First-principles data

When orthorhombic Ba3Au3In6Si2Ge in No. 42 is calculated with r2SCAN, the mean nearest-neighbour (NN) separation for silicon is 2.463 Å.